- low-cristobalite SiO2 (101) facet terminated by single silanols at 4.9/nm², Al atom (in C6H19AlN3; bonded to 3 N, and to O of the surface) of reacted Al(NMe2)3 (turned into C6H19AlN3 (with H from the slab, on O)), adsorbate coverage of 0.61 per nm²: r2SCAN ΔSCF on r2SCAN+rVV10 geometries (remark: its lab check passed, but had no case like this; its calibration, in a metal, may not carry over; other products may be lower) Al 2p3/2 XPS peak position on a binding-energy scale zeroed at the adsorbate-free surface's vacuum level and calibrated with one measured line 79.05 eV
- planar-constrained hexagonal h-AlN with 16.7% of the cations replaced by Zn and 8.33% by V, 0 GPa, Al36Zn8V4N48 quasirandom supercell, single configuration: HSE06 on r2SCAN+rVV10 geometries (remark: this method missed its lab check; a structure has almost no gap, so the k-mesh may be too coarse) theoretical bandgap (counting any defect levels) 0.49 eV
- pair of neutral K and Rb atoms in vacuum, lowest potential curve found, separated-atom asymptote set to zero: scalar-relativistic ωB97M-V (remark: not checked against measurements) potential energy of interaction with the atoms 3.25 Å apart -0.325 eV, potential energy of interaction with the atoms 3.5 Å apart -0.491 eV
- α-Pt2Si: RPBE + Boltzmann transport (remark: the same calculation in r2SCAN missed its lab check) ρa(295 K), phonon-limited 5.23 μΩ cm, electron-phonon resistivity at 295 K along [001] 3.76 μΩ cm, average electrical resistivity over crystal directions at 295 K, phonon scattering only 4.63 μΩ cm
- Co(CH2CHCH2) adsorbate on CoSi2(111), Si-terminated: rev-vdW-DF2 (remark: this method missed its lab check) formation energy, ΔE_form, using solid Co, CH4 gas and H2 gas as references 1.66 eV
- δ-ZnCl2(100), reaction Zn* + 2 Cl* + en(g) → Zn vacancy + ZnCl2(en)(g) (en = ethylenediamine) at a top Zn atom (originally bonded to 4 Cl), 1.82 nm² cell: r2SCAN+rVV10 (remark: not checked against measurements) energy of the overall reaction per atom removed 0.78 eV
- dissociation of adsorbed N2H4 into adsorbed NH2NH and H on F-precovered Mo(110) (10.7 F atoms per nm²), A = 1.12 nm²: RPBE//rev-vdW-DF2 (remark: the layer has a lower arrangement that the search missed; the layer rearranges into a higher form than its reference, and a lower one may exist; any barrier to entering the layer is left out) apparent activation energy relative to the gas-phase reactant -0.02 eV
- bare ruthenium(0001), reaction Ru(tmm)(CO)3 → C7H5O3Ru* + H* (by C-H scission; Ru(tmm)(CO)3 = tricarbonyl(trimethylenemethane)ruthenium) at a full inhibitor layer of benzenethiol (bound by PhSH → C6H5* + S* + ½ H2; 1.9 per nm²), supercell area of 1.57 nm²: rev-vdW-DF2//r2SCAN+rVV10 (remark: not checked against measurements; the inhibitors move aside, over an unknown barrier) transition-state level, with the zero of energy at the separated reactants 1.22 eV, ETS − EIS, with the adsorbed state as initial state (IS) 1.74 eV, ΔETS, inhibited minus uninhibited surface, each at its best site 4.25 eV, ΔE, separated reactants → adsorbed products 0.86 eV
- interstitial fluorine in amorphous gallium zinc oxide (Ga:Zn = 5:1), site of a twofold-coordinated fluoride anion at charge -1, F–Ga distances of 1.93 and 1.93 Å, Fermi energy at the conduction band edge, with respect to ½F2: HSE06 (relaxed in HSE06) (remark: a learned potential made the glass; not checked against measurements; one site in one model) energy required to form the defect in charge state -1 -3.43 eV
- gas-phase dissociative ionization e⁻ + AlEtCl2 → AlCl2⁺ + C2H5 + 2 e⁻: CCSD(T)//ωB97X-D3(BJ) (remark: not checked against measurements) thermochemical threshold at 0 K 11.18 eV
- NiSi2 (space group Fm-3m), (221) surface, outer planes as cut: Ni/Si2/Ni/Si2 at depths of 0.0/0.5/0.9/1.4 Å: rev-vdW-DF2 (remark: not checked against measurements) electron work function 4.86 eV; vs observed: NiSi2 (Fm-3m): work function 5.03 eV
- isolated slab with 8 metal-atom layers built from bulk ferroelectric Pca21 Hf0.5Zr0.5O2 in the (110) orientation, clean slab, biaxial strain of +3%, polar axis along c, alternating Hf/Zr layers: r2SCAN+rVV10 (remark: not checked against measurements) normal stress along the film's 5.21 Å in-plane cell edge for bulk material under identical strain (compression negative) 12.36 GPa, in-plane σ_bulk perpendicular to the 5.21 Å cell edge at the same strain (σ > 0 in tension) 10.94 GPa, absolute off-diagonal in-plane stress σxy of the equally strained bulk crystal (x ∥ 5.21 Å lattice vector) 0.02 GPa, surface stress σs parallel to the 5.21 Å side of the cell (+ tensile, − compressive) -2.54 N/m, τ⊥ (surface stress normal to the 5.21 Å cell edge, tension positive) 0.87 N/m, unsigned shear surface stress along the cell's 5.21 Å side 0.02 N/m
- Ti (space group #194), Ag diffusion by exchange with a vacancy, Ti-site substitutional–vacancy pair, vacancy also on the Ti site: optB86b-vdW on r2SCAN geometries (remark: the same calculation in r2SCAN missed its lab check on differences between solutes) Q with thermal equilibrium vacancies 2.73 eV, Q at fixed vacancy concentration 0.55 eV
- amorphous mixed oxide of indium, gallium and zinc in the atomic proportions 2:1:2, O atom (bonded to 2 In, 1 Ga and 1 Zn; 3.98 Å from the defect) at interstitial H (charge -1; as H on metal; nearest metals In at 1.9 Å, In at 2.0 Å, Zn at 3.1 Å, Zn at 3.2 Å and In at 3.3 Å): r2SCAN (remark: such values missed their lab check; a learned potential made the glass; the structure isn't a minimum in HSE06; usually not the lowest form at this charge) ¹⁷O quadrupolar coupling constant C_Q -1.46 MHz, asymmetry ηQ of the quadrupole coupling tensor 0.74
- NH2/NH-terminated β-Si3N4(0001) (6.0 NH2 nm⁻², 6.0 NH nm⁻²), band of the C-H stretch of CH3 bonded to N (the 3rd highest in wavenumber of 3 such; 3 modes per cell) at the reacting site after the step N-H* + SiMe2(NMe2)2 → N-SiMe(NMe2)2* + CH4, simulation cell of 1.5 nm²: r2SCAN+rVV10 (remark: such values missed their lab check in r2SCAN+rVV10; the product may have lower forms) position of the band's lowest-lying mode in the harmonic approximation 2898 1/cm, position of the band's highest-lying mode in the harmonic approximation 2924 1/cm, harmonic vibrational frequency for an electric field normal to the surface 2922 1/cm, harmonic wavenumber for an electric field parallel to the surface 2904 1/cm
- interstitial metal atom, Cu, in organosilicate low-k dielectric (SiCOH) with [CH3]/[Si] = 2/3, charge state q = +1, lowest-energy site per supercell, averaged over supercells: r2SCAN (remark: the glass is a bond-switching model) Bader charge on the Cu atom 0.73 e, net spin moment 0 μ_B
- TiC (space group #225), H interstitial migration, H surrounded by 4 C and 4 Ti at the rate-determining saddle point for three-dimensional diffusion: r2SCAN lower local-mode energy ħω_⊥ of hydrogen transverse to the path (frozen host) 96 meV, energy ħω of the higher of the two H modes transverse to the diffusion path (frozen lattice) 96 meV
- adsorbate-free anatase TiO2(101), ordered monolayer of the thiol C11H24S (R-SH → RS* + H*, R = undecyl, H* on a surface anion), 3.45 molecules/nm², 2 per cell: optB88-vdW on rev-vdW-DF2 geometries (remark: not checked against measurements; protons moved, so the layer isn't quite the equation's product) ΔE_rxn per molecule (vs uncoated surface + gas, negative if favourable) -2.01 eV
- AlSb (space group #216), substitutional N impurity at the Sb site: HSE06 (remark: spin-orbit coupling matters here, and is left out) acceptor ionization energy (0/−) 1.32 eV, (0/−) thermodynamic transition level below the conduction band edge 0.44 eV
- dissociation of adsorbed Al(CH3)2BrCl into Al(CH3)2Cl* and Br* on Al-terminated Al3Ti(110): rev-vdW-DF2 (remark: this method missed its lab check) activation barrier relative to the adsorbed reactant 0.49 eV
- second transition state in the aqueous cleavage of the Si-O bond of Si(OH)2(O⁻)-OSiH3 (a cluster model of SiO2 in an alkali) by acid hydrolysis with H3O⁺, 3 further explicit waters, etchant at 1 mol/L, associative path; at this point: 2 H transfers: ωB97M-V/SMD//B3LYP-D4 Wiberg bond order between the central Si and the leaving O 0.56, IAO-derived charge of the silicon center 1.86 e, IAO partial charge of the leaving oxygen atom -1.04 e
- C at the Σ9 (221)[1-10] symmetric tilt grain boundary in fcc Cu, interstitial, 1.3 solute atoms per nm²: LAK + Landauer transport (remark: the same calculation in r2SCAN missed its lab check on pure metals' clean boundaries; may not be converged) solute-induced increase in specific grain boundary resistance 0.081 fΩ m², RA 0.335 fΩ m², mean reflection coefficient for electrons 27.6 %, Landauer conductance per unit cross-sectional area 0.8241 ×10¹⁵ S/m²
- gas-phase oxidative addition Ru(chd)(CO)2 + HI → RuH(chd)I(CO)2, chd: 1,3-cyclohexadiene: ωB97X-D3(BJ) (remark: a species has a lower, rearranged form; the path may end in a higher isomer of the product) Hirshfeld charge of the ruthenium atom in the product 0.29 e
- AlClI2* dissociation to AlI2* + Cl* on the (110) face of the γ phase of TiAl, Al-terminated: harmonic transition-state theory on r2SCAN+rVV10//rev-vdW-DF2 (remark: the same calculation in rev-vdW-DF2 missed its lab check on barriers; the slab's lower magnetic state isn't used) log10 of the forward rate constant in s⁻¹ at 200 °C 10.6, log10 of the forward rate constant in s⁻¹ at 300 °C 11.0, log10 of the forward rate constant in s⁻¹ at 400 °C 11.2, lg(k_rev/s⁻¹) at 300 °C, site-normalised, unit coverages 11.7, log10 of the probability of reaction per surface impingement from the gas at 300 °C 0.0
- dimer-reconstructed Si(100)-(2×1) surface with each dimer atom capped by one H, etch step (*Ge)(*Si)(*SiH)SiH + F2(g) → (*Si)(*SiH)SiHF + *GeF (F2 breaking the Si-Ge back bond; Ge in place of one of the site's Si neighbours), cell area 1.18 nm²: r2SCAN+rVV10 length of the Si–F bond formed in the reaction, in the product geometry 1.60 Å, length of the Ge–F bond formed in the reaction, in the product geometry 1.80 Å
- Cu_2 on clean Ge(100)-p(2×2) with buckled dimers, without surface reaction: PBEsol (remark: the same calculation in r2SCAN+rVV10 missed its lab check; an atom lies within the surface) energy of the heaped or upright form less the flat-lying form 0.67 eV
- reaction H3PO4 + S(GeH3)(GeH2OH) → P(O)(OH)2(OGeH2OH) + SH(GeH3) in aqueous solution, non-ionized species at 1 mol·L⁻¹ in pure water, solvent not modeled explicitly: DLPNO-CCSD(T)/CBS//B3LYP-D4 plus ωB97M-V/SMD solvation (remark: checked against only a few measurements) ΔG_rxn at 25 °C 3.7 kJ mol⁻¹
- gas-phase dissociative electron attachment e⁻ + Ir(thd)(CO) → Ir(CO)⁻ + thd, thd: 2,2,6,6-tetramethyl-3,5-heptanedionato: ωB97M-V//ωB97X-D3(BJ) (remark: not checked against measurements) thermochemical threshold at 0 K 2.74 eV
- the gas-phase dissociation Mo(CO)(PMe3) → Mo(CO) + PMe3: ωB97M-V//ωB97X-D3(BJ) (remark: not checked against measurements) bond dissociation energy at 0 K 1.51 eV
- a free-standing (100) film of 8 cation layers cut from tetragonal (P42/nmc) ZrO2, indexed on a 3.6 × 3.6 × 5.2 Å cell, at +1.5% biaxial strain, bare: LDA on r2SCAN+rVV10 geometries (remark: not checked against measurements; it may have no barrier to the lower form; only metastable) surface energy γ (mean of both faces, relative to the equally strained crystal) 1.85 J/m2, energy relative to the unstrained bulk monoclinic (P21/c) phase 650.4 meV per cation, magnitude of the vacuum-level step across the film 0.00 eV
- LuCu2 (space group Imma), r2SCAN structure, axes a < b < c: LAK specific Sharvin conductance, (111) plane 0.739 ×10¹⁵ S/m²
- organosilicate glass (SiCOH) with one methyl group to each Si (modelled as Si22C22O33H66), reaction Si-O + HF → Si-F + H-O of one molecule with one Si-O bond, mean over 3 typical bonds: PBE0-D3(BJ) on r2SCAN+rVV10 geometries (remark: the same calculation in r2SCAN+rVV10 missed its lab check on reaction energies; the glass is a bond-switching model) energy change on reaction, starting from the free gas and the gas-free glass (negative when favoured) -0.29 eV